With r2SCAN+rVV10, we obtain for the etch reaction HfF4(s) + 4 C2H6(g) → Hf(C2H5)4(g) + 4 HF(g) of HfF4 bulk phase (C2/c) an energy change of the overall reaction per etched atom of 12.88 eV. Calculations on an O atom (bonded to 1 In and 3 Zn; 3.59 Å from the defect) at an O vacancy (charge 0; the missing O was bonded to 1 In and 3 Zn; nearest metals Zn at 1.7 Å, Zn at 1.9 Å, In at 2.2 Å, Zn at 2.4 Å and Zn at 3.1 Å) in amorphous oxide of In and Zn in the atomic ratio 1:3 with DFT (r2SCAN) (remark: not checked against measurements; a learned potential made the glass; it may ionize in a larger cell; with the core hole its sign may differ) yield an initial-state O 1s core-level binding energy shift relative to the O average in the defect-free film of -0.05 eV and an initial-state contribution to the O 1s binding energy shift, referenced to the same atom with no defect present of -0.09 eV.